Computed values

| crystal | space group | method | absorption of a small sphere in water (400 to 700 nm) [μm²/μm³] | absorption of a small sphere in water (700 to 1350 nm) [μm²/μm³] |
|---|---|---|---|---|
| LaNiC | P-1 | r2SCAN | 16 | 6.2 |
| NbPd6Ag5 | Cmmm | r2SCAN | 12 | 3.7 |
| lanthanum cobalt bismuth antimonide La4CoBiSb | Cmcm | r²SCAN+rVV10 | 13 | 7.2 |
| Ca2Ir2Ge2C | C2/m | r2SCAN | 16 | 7.7 |
| intermetallic NbRhIrZn | F-43m | r2SCAN | 6.8 | 4.7 |
| intermetallic SrPtZn | Pnma | r2SCAN | 20 | 7.2 |
| intermetallic ScHfNi4 | F-43m | r2SCAN | 15 | 2.7 |
| ScMo | P4/nmm | r2SCAN | 12 | 4.4 |
| platinum palladium antimonide Pt2PdSb | P4/mmm | r2SCAN | 9.7 | 4.7 |
| copper telluride Cu2Te3 | C2/m | r²SCAN+rVV10 | 20 | 4.3 |
| intermetallic AgAu7Ga2Sn2 | I4/mmm | r2SCAN | 15 | 2.2 |
| intermetallic TaMo5 | Cmmm | r2SCAN | 9.4 | 4.0 |
| CoZnIn | Pmmm | r2SCAN | 17 | 3.4 |
| Ni5Ga2Te4 | P-3m1 | r²SCAN+rVV10 | 17 | 5.5 |
| La6Ge2PSe3 | C2/m | r²SCAN+rVV10 | 13 | 7.5 |
| calcium niobium nitride CaNbN2 | R-3m | r2SCAN | 15 | 19 |